Simulation summary

With ωB97X-D3(BJ), we obtain for gaseous [(MgF2)2]⁻ (doublet, rearranged, anion of: magnesium difluoride dimer) a lowest Mg Hirshfeld atomic charge of 0.09 e, a most positive Hirshfeld charge on a single Mg atom of 0.50 e, a lowest F Hirshfeld atomic charge of -0.48 e, a most positive Hirshfeld charge on a single F atom of -0.37 e, a minimum Hirshfeld atomic spin population ρs(Mg) of 0.02 and a highest Hirshfeld atomic spin density on any Mg atom of 0.93.